TlYbS2 (P63/mmc) (at the lattice parameters of CsYbS2) was studied in HSE06 (remark: 4f levels left out), where its calculated min. direct gap equals 2.828 eV, its shear modulus (VRH average) equals 17.53 GPa, its Hill-averaged Young's modulus equals 44.07 GPa, its elastic stiffness constant C11 equals 72.61 GPa, its elastic stiffness constant C12 equals 18.17 GPa and its elastic stiffness constant C13 equals 7.69 GPa.
W2TiSe6 (P-6m2) was studied in r2SCAN+rVV10, where its a-axis length equals 3.354 Å, its lattice constant c equals 20.16 Å, its mass per unit volume equals 7.522 g/cm3 and its average nearest-neighbour interatomic distance equals 2.538 Å.